Simulation summary

| crystal | symmetry | system | method | remark | result |
|---|---|---|---|---|---|
| CdZn3Se4 | Pmm2 | neutral Zn-on-Cd antisite, 32-atom cell, from the pure elements | LDA | doubtful: it includes the strain energy of another functional's geometry | defect formation energy -0.1 eV |
| Ca$_{2}$Au$_{3}$Al$_{4}$Si$_{2}$ | Cmmm, #65 | - | MACE-MPA-0 (machine-learned potential) | without LO-TO splitting | highest Γ-point phonon frequency 354 cm-1 |
| Y$_{3}$PtZn$_{2}$ (10-10) surface | P-3m1, #164 | d$_{slab}$ = 8.5 Å | r2SCAN+SOC | - | specific surface energy 1.2 J/m2 |
| YNiO3 | Pnma | (001) surface, 7.7 Å film | r2SCAN+rVV10 | doubtful: it includes the strain energy of another functional's geometry | specific surface energy 1.8 J/m2 |
| ordered Sn$_{0.5}$Ge$_{0.25}$Si$_{0.25}$ (010) surface | P2$_{1}$/m, #11 | H-terminated 4.3 Å slab | HSE06 | - | slab thickness between the outermost non-H nuclei 2.126 Å; minimum interatomic distance excluding H atoms 2.385 Å |
| CoNiW$_{2}$P$_{4}$ (10-10) surface | P-3m1, #164 | d$_{slab}$ = 8.6 Å | PBEsol+DMFT | - | long-time d-shell moment in the paramagnet (maximum over sites) 0.142 μB; max. instantaneous d moment 1.356 μB; QP mass enhancement 1.113 |
| TiTa$_{2}$ | I4/mmm, #139 | - | HSE06 | - | density of electronic states g(E) within roughly 0.2 eV on either side of the Fermi level 1.473 states/eV per atom; average band velocity magnitude at E$_{F}$ 3.861 10⁵ m/s |
| TaNiSi | Pnma, #62 | Si$_\text{Ni}^{0}$, cell size N$_{atoms}$ = 24 | LDA | - | density of electronic states g(E) within roughly 0.4 eV on either side of the Fermi level 0.439 states/eV per atom |
| Na2MgC2O6 | R-3 | B substituting for C, 1 in 8 | PET-OMat-S (machine-learned potential) | - | energy of substitution -1.1 eV |
| PdCuBr$_{6}$ | C2/m, #12 | - | r2SCAN+D3(BJ) | - | volume per atom 27 Å³/atom |
| PdAuBi$_{6}$ | R-3, #148 | Au$_\text{Pd}^{0}$, cell size N$_{atoms}$ = 32 | WC | - | density of electronic states g(E) within roughly 0.4 eV on either side of the Fermi level 0.500 states/eV per atom |
| TaFePt$_{2}$ | I4/mmm, #139 | - | PBEsol | - | bulk modulus 265 GPa |
| Lu$_{2}$BiO$_{2}$ | - | thin film exposing the (101) face, film thickness ~7 Å, plane indexed on the ordered lattice, Sc replacing the outermost Lu atoms | PBEsol | doubtful | electron work function 3.1 eV |
| ZrSn$_{2}$S$_{2}$Se$_{4}$ | P3m1, #156 | - | LDA | - | calculated widest band gap in the vicinity of the Fermi level 0.440 eV; calculated gap between the highest occupied and lowest unoccupied levels 0.440 eV |
| Hf$_{2}$PtPb | P4/mmm, #123 | - | rSCAN | - | density of electronic states g(E) within roughly 0.4 eV on either side of the Fermi level 0.821 states/eV per atom |
| Y$_{6}$Ga$_{2}$Al (10-10) surface | P-62m, #189 | d$_{slab}$ = 13.5 Å | HSE06 | doubtful: it includes the strain energy of another functional's geometry | specific surface energy 0.9 J/m2 |